Computed values

[r2SCAN] Ca2CoRhSn4 (space group Amm2, no. 38): bulk resistivity times mean free path along the axis where the product is largest = 26.9 ×10⁻¹⁶ Ω m²
[r2SCAN] HfNbCN (space group R3m, no. 160): Bader volume averaged over Hf sites = 10.7 Å^3, Bader volume averaged over Nb sites = 11.3 Å^3, Bader volume averaged over C sites = 12.2 Å^3, Bader volume averaged over N sites = 11.8 Å^3
[HSE06] CaAl2SiO4(OH)4 (space group I41/a): calculated minimum direct band gap = 6.74 eV, calculated band gap in the presence of spin-orbit coupling = 6.70 eV
[r2SCAN] CaRuAl4 (space group Pmma, no. 51): stiffness matrix element C44 = 60.5 GPa, stiffness matrix element C55 = 40.7 GPa, stiffness matrix element C66 = 77.4 GPa
[r2SCAN] ScMg5Ag6 (space group Immm, no. 71): principal EFG component Vzz at the Sc site = 0.97 ×10²¹ V/m², η of the EFG at Sc = 0.41, magnitude of the Sc quadrupole coupling constant = 5.15 MHz, highest nuclear quadrupole resonance frequency of scandium = 1.09 MHz
[r2SCAN] Nb6Pd5Au (space group Immm, no. 71): volume-specific absorption cross-section σ_abs/V of a small sphere in H₂O (400–700 nm) = 16 μm²/μm³, volume-specific absorption cross-section σ_abs/V of a small sphere in H₂O (700–1350 nm) = 3.5 μm²/μm³
[r2SCAN] Ca4PdPt (space group P4/mmm, no. 123): shortest Ca–Pt bond length = 3.01 Å, shortest Ca–Pd bond length = 3.04 Å
[r²SCAN+rVV10] BaBi2F12 (space group P-1, no. 2): in-plane conduction-band effective mass = 1.0 m0, electron effective mass mn* (density of states) = 0.96 m0, NC (300 K) = 2.3e+19 cm^-3, spacing of the two lowest CBs = 0.62 eV, mh = 23 m0, intralayer hole effective mass = 18 m0